DFT results

crystal & space group & case & method & remark & result \\
\hline
Ti$_8$C$_4$NO$_3$ & R$\bar{3}$m, No. 166 & - & OFR2 & - & D(E) averaged from about 0.4 eV below to about 0.4 eV above E$_F$ 0.386 states/eV per atom \\
SrIrNiZn & R3m, No. 160 & - & PBEsol & - & elastic tensor component C$_{13}$ 26.71 GPa; elastic tensor component C$_{33}$ 107.9 GPa; elastic tensor component C$_{44}$ 15.85 GPa; Poisson's ratio (Voigt–Reuss–Hill average) 0.323; longitudinal wave velocity of the polycrystalline aggregate 3.876 km s⁻¹; v$_t$ (polycrystal) 1.982 km s⁻¹ \\
SrPb$_3$TiVO$_8$ & Amm2, No. 38 & - & HSE06 & - & highest spin magnetic moment among all atomic sites 0.970 μ_B \\
Ag4SnSe5 & I4/m & (001) surface, 10.9 Å film & HISS & - & workfunction 5.4 eV \\
Ti$_2$In$_2$N & R$\bar{3}$m, No. 166 & (10$\bar{1}$1)-oriented surface, 5.4-Å-thick slab & r2SCAN & - & workfunction 3.5 eV \\
LaYPt$_2$ & Amm2, No. 38 & Zr$_\text{La}$ defect, site fraction 1/6 & HSE06 & - & substitutional energy 0.4 eV \\
Au$_3$InSb$_2$ & I4/mmm, No. 139 & (0 0 1)-oriented surface, 8.6-Å-thick slab & HSE06 & - & calculated energy gap 0.0 eV \\
Ta$_4$AlGe & P4/mcc, No. 124 & Ti$_\text{Ta}$ defect, site fraction 1/16 & r2SCAN+SOC & doubtful: it includes the strain energy of another functional's geometry & substitutional energy -0.3 eV \\
MgLa$_7$ & Fm$\bar{3}$m, No. 225 & neutral V$_\text{Mg}$ defect, 32-site supercell & WC & - & D(E) averaged from about 0.4 eV below to about 0.4 eV above E$_F$ 1.441 states/eV per atom \\
CsRbHOCl & Cm & (010) surface, 8.6 Å film & HSEsol & - & E$_{vac}$ − E$_{VBM}$ 4.9 eV \\
LaY$_5$Sb$_3$As$_3$ & Cm, No. 8 & - & PBEsol & - & formation energy from the elements -1.4 eV per atom \\
MgIr2O6 & P42/mnm & (001) surface, 13.9 Å film & HSE06 & - & workfunction 6.4 eV \\
Ga$_2$STe$_2$ & Imm2, No. 44 & (1 0 0)-oriented surface, 8.2-Å-thick slab & PBEsol & - & E$_{vac}$ − E$_{VBM}$ 5.4 eV \\
orthorhombic CsH$_2$AsO$_4$ & - & - & HSE06 & - & formation energy from the elements -1.4 eV per atom \\
SnZr$_2$MoS$_8$ & C2/m, No. 12 & neutral Zr$_\text{i}$ defect, 24-site supercell, all Δμ = 0 relative to the elemental phases & PET-MAD-S 1.6 (machine-learned potential) & - & energy of formation -3.5 eV \\
MgSb$_2$F$_8$ & C2/m, No. 12 & 2D slab, 1-layer slab & SCAN & - & calculated energy gap 5.9 eV \\
Bi$_5$SbTe$_9$ & P3m1, No. 156 & neutral V$_\text{Bi}$ defect (site 1 of 5), 45-site supercell & rVV10 & - & calculated largest eigenvalue gap in the neighborhood of the Fermi level 0.366 eV; calculated energy separation between the highest filled and lowest empty states 0.000 eV \\
Cu$_2$Cd$_3$HgGa$_2$Se$_8$ & C2, No. 5 & - & PET-OMat-S (machine-learned potential) & - & v$_t$ (polycrystal) 1.871 km s⁻¹; Θ$_D$ (elastic) 210.3 K \\
orthorhombic InS & - & Pb$_\text{S}$ defect, site fraction 1/16 & HSE06 & - & calculated energy separation between the highest filled and lowest empty states 0.587 eV \\
BiSb$_2$GaTe$_6$ & Cm, No. 8 & 2D slab, 3 ML & r2SCAN+D3(BJ)-ATM & doubtful & conduction band minimum below the vacuum level 4.4 eV \\
In$_3$Al$_3$As$_2$Sb$_4$ & Cm, No. 8 & - & r2SCAN & - & unit-cell edge length a 19.11 angstrom; lattice constant b 4.383 angstrom; unit cell dimension c 8.811 angstrom \\
kesterite copper zinc germanium sulfide & I4̄ & Au_Zn center, 1-in-4 replacement & r2SCAN+SOC & - & substitutional energy 2.3 eV \\
Ti$_2$WSi$_2$ & - & (101) thin film, thickness ≈ 11 Å, indices referred to the ordered cell, Zr substituted for the outermost Ti & PBEsol & - & workfunction 3.7 eV \\
Mo$_3$VS$_6$Se$_2$ & Cm, No. 8 & neutral v$_\text{Mo}$ defect (next to 2 S and 4 Se), 24-site supercell & rVV10 & doubtful: the cell, or its vacuum, may be too small for this result & D(E) averaged from about 0.4 eV below to about 0.4 eV above E$_F$ 0.471 states/eV per atom \\
ε-FeSi-type NiSi & - & Mg$_\text{Ni}$ defect, site fraction 1/16 & BEEF-vdW & doubtful: it includes the strain energy of another functional's geometry & substitutional energy 2.3 eV \\
AcGaF6 & R-3m & neutral F vacancy, 24-atom cell & LDA & - & net spin magnetization integrated over the cell 1 μ_B; highest spin magnetic moment among all atomic sites 0.327 μ_B \\
TiIrAu & - & (100) thin film, ~13 Å thick, indexed on the ordered crystal's axes & PBEsol & - & workfunction 4.9 eV \\
MgNbCo$_2$ & Fm$\bar{3}$m, No. 225 & (1 1 0)-oriented surface, 6.3-Å-thick slab & LDA & - & workfunction 4.7 eV \\
pyrite-type PdN$_2$ & - & (0 0 1)-oriented surface, 7.3-Å-thick slab & r2SCAN & doubtful: the cells may differ in a second way, such as a distortion that only some of them made, so their differences needn't come from the stated change & surface energy per unit area -0.4 J/m2 \\
In$_2$GaTeSe$_2$ & Cm, No. 8 & - & PET-OMat-S+D3(BJ) (machine-learned potential) & - & polycrystalline shear modulus in the Voigt-Reuss-Hill approximation 14.68 GPa; Young's modulus E in the Hill approximation 37.23 GPa; Poisson's ratio (Voigt–Reuss–Hill average) 0.268 \\
SrAg$_2$GaS$_4$ & I$\bar{4}$2m, No. 121 & (1 0 0)-oriented surface, 10.1-Å-thick slab & HISS & - & calculated energy gap 0.0 eV \\
Nb$_6$Mo$_5$Mn & Immm, No. 71 & (0 0 1)-oriented surface, 20.2-Å-thick slab & PBEsol & - & D(E) averaged from about 0.2 eV below to about 0.2 eV above E$_F$ 0.733 states/eV per atom \\